When Mo(Ti) in rhombohedral Pb2ZrTiO6 (PZT 50/50) [R3m, rhombohedral] is calculated with r2SCAN, the nearest-neighbour Mo–O distance, charge state +2 is 1.84 Å, the off-center displacement of Mo (charge state +2) is 0.02 Å, the nearest-neighbour Mo–O distance, charge state +1 is 1.80 Å, the off-center displacement of Mo (charge state +1) is 0.05 Å, the nearest-neighbour Mo–O distance, charge state 0 is 1.96 Å and the off-center displacement of Mo (charge state 0) is 0.06 Å. When Mo(La) in hexagonal lanthanum oxide [P-3m1, trigonal] is calculated with DD-RSH-CAM, the nearest-neighbour Mo–O distance, charge state +1 is 1.94 Å, the off-center displacement of Mo (charge state +1) is 0.41 Å, the nearest-neighbour Mo–O distance, charge state -1 is 2.08 Å, the off-center displacement of Mo (charge state -1) is 0.93 Å, the nearest-neighbour Mo–O distance, charge state -2 is 2.08 Å and the off-center displacement of Mo (charge state -2) is 1.04 Å. We ran r2SCAN on Mo on Ce's site in ceria (CeO2) [Fm-3m] and found that its nearest-neighbour Mo–O distance, charge state +2 is 1.80 Å, its off-center displacement of Mo (charge state +2) is 0.01 Å, its nearest-neighbour Mo–O distance, charge state 0 is 1.95 Å and its off-center displacement of Mo (charge state 0) is 0.47 Å. We ran HSE06 on Mo(Sn) in α-tin monoxide and found that its nearest-neighbour Mo–O distance, charge state +1 is 1.95 Å, its off-center displacement of Mo (charge state +1) is 0.34 Å, its nearest-neighbour Mo–O distance, charge state 0 is 2.08 Å and its off-center displacement of Mo (charge state 0) is 0.45 Å.